| Formula | Space group | Theory | ΔE_mix vs. C2/m Ba₃Mg₂As₄ and C2/m Sr₃Mg₂As₄ [meV per atom] |
|---|---|---|---|
| monoclinic Ba₂SrMg₂As₄ | C2/m, monoclinic | HSE06 | -14.49 |